First-principles data

the gas-phase dissociative electron attachment e⁻ + Y(NH2)3 → Y(NH2)2⁻ + NH2 by CCSD(T)//ωB97X-D3(BJ) (remark: not checked against measurements) => thermochemical threshold energy at 0 K 3.25 eV
the gas-phase dissociative electron attachment e⁻ + HfFCl2 → HfFCl⁻ + Cl by B2GP-PLYP-D3(BJ)//ωB97X-D3(BJ) (remark: not checked against measurements) => thermochemical threshold energy at 0 K 4.05 eV
dissociative ionization of gas-phase La(SiH3)Cl2 by electron impact to give La(SiH3)Cl⁺ + Cl + 2e⁻ by CCSD(T)//ωB97X-D3(BJ) (remark: not checked against measurements) => thermochemical threshold energy at 0 K 11.07 eV
dissociative ionization of gas-phase YOF by electron impact to give YF⁺ + O + 2e⁻ by r2SCAN-D4//ωB97X-D3(BJ) (remark: not checked against measurements) => thermochemical threshold energy at 0 K 12.90 eV